Calculated properties

Crystal, Case, Theory, Remark, Result
the reaction Al(CH3CH(CH2)CH3)2F* → Al(CH3CH(CH2)CH3)2* + F* on Al-terminated Al3Ti(110), -, RPBE//rev-vdW-DF2, this method puts whole depositions too far uphill, reaction energy (each species adsorbed separately) 0.14 eV
La substituting for Hf at the 180° domain wall on (100) in ferroelectric orthorhombic (Pca2_1) HfO₂, "with the tetragonal pattern reversed and the polar layers in register, charge -1, defect at (0, 0, 0) of the non-polar parent's cell, one defect per 51 Å² of wall", r²SCAN on r²SCAN+rVV10 geometries, "not checked against measurements; uncorrected for its images' field, which can attract the wall", binding energy to the wall (positive if they attract) 0.432 eV; size of its energy difference between the two domains 0.003 eV
amorphous 1:1:4 indium-gallium-zinc oxide, O atom (of those within 4 Å) whose 1s level changes most at interstitial H (charge -1), HSE06 on r²SCAN geometries, such values missed their lab check; a learned potential made the glass; some sites include a lasting rearrangement of the glass; most sites probably have a lower form, size of the quadrupole coupling C_Q of ¹⁷O (mean over 16 sites) 3.71 MHz; size of the quadrupole coupling C_Q of ¹⁷O (lowest of 16 sites) 0.96 MHz; size of the quadrupole coupling C_Q of ¹⁷O (highest of 16 sites) 4.89 MHz; scatter (1σ) of the size of the quadrupole coupling C_Q of ¹⁷O (over 16 sites) 1.13 MHz; size of the quadrupole coupling C_Q of ¹⁷O (mean over the 3 sites where it's bonded to 1 In and 2 Zn) 3.96 MHz; size of the quadrupole coupling C_Q of ¹⁷O (mean over the 3 sites where it's bonded to 1 In and 3 Zn) 3.43 MHz
Al2O3 on 4H-SiC(0001), C atom (bonded to 4 Si at 1.89 to 1.91 Å; 5.9 Å into the 4H-SiC from the interface at the C face (000-1) of 4H-SiC) in a stack, PBEsol ΔSCF on HSE06 geometries, atoms' shifts narrowly missed their lab check; one small model of the interface, core-level C 1s binding-energy shift (relative to the mean line inside the 4H-SiC) 0.03 eV; initial-state part of the C 1s shift (relative to the mean line inside the 4H-SiC) 0.03 eV; final-state (screening) part of the C 1s shift (relative to the mean line inside the 4H-SiC) 0.00 eV